| Formula | Space group | observed | Functional | Result |
|---|---|---|---|---|
| WO3 | P4/nmm, tetragonal | WO3 (phase not stated): Debye temperature 380 K (1 to 55 K, calorimetric, heat capacity) | PET-OMAD-S (machine-learned potential) | elastic tensor component C44 57.98 GPa; Hill-averaged Poisson ratio 0.268; longitudinal wave velocity of the polycrystalline aggregate 6.577 km s⁻¹; S-wave velocity of the polycrystalline material 3.700 km s⁻¹; Debye temperature derived from elastic moduli 509.6 K |
| Ba2HfS2Se2 | I4/mmm | - | PET-OMat-S (machine-learned potential) | elastic tensor component C44 18.06 GPa; Hill-averaged Poisson ratio 0.279; longitudinal wave velocity of the polycrystalline aggregate 4.015 km s⁻¹; S-wave velocity of the polycrystalline material 2.222 km s⁻¹; Debye temperature derived from elastic moduli 239.1 K |
| BaLaNi2As2 | P-3m1 | - | MACE-MPA-0 (machine-learned potential) | elastic tensor component C44 34.54 GPa; Hill-averaged Poisson ratio 0.273; longitudinal wave velocity of the polycrystalline aggregate 4.213 km s⁻¹; S-wave velocity of the polycrystalline material 2.356 km s⁻¹; Debye temperature derived from elastic moduli 276.8 K |
| B82-Zr2Al | P63/mmc | - | PET-OMAD-S (machine-learned potential) | elastic tensor component C44 48.43 GPa; Hill-averaged Poisson ratio 0.287; longitudinal wave velocity of the polycrystalline aggregate 5.311 km s⁻¹; S-wave velocity of the polycrystalline material 2.901 km s⁻¹; Debye temperature derived from elastic moduli 355.1 K |
| In2MnMoO6 | R3, rhombohedral | - | PET-OMat-S (machine-learned potential) | elastic tensor component C44 42.41 GPa; highest Gamma-point phonon wavenumber of the calculated cell 589.5 1/cm; Hill-averaged Poisson ratio 0.367; longitudinal wave velocity of the polycrystalline aggregate 5.623 km s⁻¹; S-wave velocity of the polycrystalline material 2.580 km s⁻¹; Debye temperature derived from elastic moduli 370.8 K |
| ordered Ba0.8Ca0.2Te | R-3m, rhombohedral | - | PET-OMat-S (machine-learned potential) | elastic tensor component C44 23.13 GPa; Hill-averaged Poisson ratio 0.260; longitudinal wave velocity of the polycrystalline aggregate 3.268 km s⁻¹; S-wave velocity of the polycrystalline material 1.861 km s⁻¹; Debye temperature derived from elastic moduli 177.2 K |
| LaC8 | P6/mmm | - | MACE-MPA-0 (machine-learned potential) | elastic tensor component C44 15.49 GPa; Hill-averaged Poisson ratio 0.312 |
| Y4InSe3 | I4/mmm, tetragonal | - | PET-MAD-S 1.6 (machine-learned potential) | elastic tensor component C44 21.59 GPa; Hill-averaged Poisson ratio 0.291; longitudinal wave velocity of the polycrystalline aggregate 4.596 km s⁻¹; S-wave velocity of the polycrystalline material 2.493 km s⁻¹; Debye temperature derived from elastic moduli 279.7 K |
| Mg2PbS3 | P-3m1, trigonal | - | PET-OMat-S (machine-learned potential) | elastic tensor component C44 44.06 GPa; Hill-averaged Poisson ratio 0.244; longitudinal wave velocity of the polycrystalline aggregate 5.030 km s⁻¹; S-wave velocity of the polycrystalline material 2.925 km s⁻¹; Debye temperature derived from elastic moduli 351.4 K |
| Li2AgAsS4 | I-42m, tetragonal | - | PET-MAD-S 1.6 (machine-learned potential) | elastic tensor component C44 19.46 GPa; Hill-averaged Poisson ratio 0.336; longitudinal wave velocity of the polycrystalline aggregate 4.262 km s⁻¹; S-wave velocity of the polycrystalline material 2.118 km s⁻¹; Debye temperature derived from elastic moduli 257.2 K |
| CaAu2GaAl | P4/nmm, tetragonal | - | MACE-MPA-0 (machine-learned potential) | elastic tensor component C44 20.04 GPa; Hill-averaged Poisson ratio 0.379; longitudinal wave velocity of the polycrystalline aggregate 3.298 km s⁻¹; S-wave velocity of the polycrystalline material 1.455 km s⁻¹; Debye temperature derived from elastic moduli 178.0 K |
| Cu2SnBr6 | R-3, rhombohedral | - | PET-OMAD-S+D3(BJ) (machine-learned potential) | elastic tensor component C44 8.33 GPa; Hill-averaged Poisson ratio 0.273 |